Ba2Y(BO3)2Cl (P2_1/m); r2SCAN + spin-orbit coupling; VB spin splitting: 0.00 meV; spin-splitting coefficient αVB: 0.00 eV Å; spin splitting ΔCB: 0.00 meV; conduction-band spin-splitting coefficient α: 0.00 eV Å
C18H11IN2O (P-1); r2SCAN+rVV10; hull distance: 262 meV atom⁻¹; E_coh per atom: 5.40 eV atom⁻¹; ρ: 1.93 g cm⁻³; formation enthalpy with spin-orbit coupling: 0.009 eV atom⁻¹
Ba2NCl (R3m); r2SCAN+rVV10; shortest Ba–N bond length: 2.75 Å; shortest Ba–Cl bond length: 3.29 Å
LaPd3Ga4 (P4/mmm); r²SCAN; volume per atom: 18.9 Å³/atom